DFT results

[rev-vdW-DF2//r²SCAN+rVV10] a-SiO₂ with an OH site density of 4.1 sites/nm², full inhibitor layer of 3-hexyne (bound by hexyne + H* → C6H11*), 1.45 nm² cell, 3.4 molecules per nm² (remark: r2SCAN+rVV10 missed its lab check on layers' densities and losses; one patch of a glass that a learned potential made; the layer with a gap isn't in its best packing; the slab has a lower form; this layer may not form): reaction energy for returning the most weakly bound molecule to the layer = -1.44 eV